DFT results

compound & space group & case & theory & calculated E$_g$ (direct) [eV] & experimental value \\
\hline
LaAlO$_3$ (lanthanum aluminate) & #140 & +3% biaxial strain in (001), no Poisson relaxation & PBE0@PBE & 6.180 & unstrained LaAlO3 (perovskite, R-3c): band gap = 5.6 eV \\
ice XI (water) & - & - & HSE06@PBE & 7.561 & H2O (ice, P63/mmc): optical gap = 7.4 eV (ultraviolet absorption edge) \\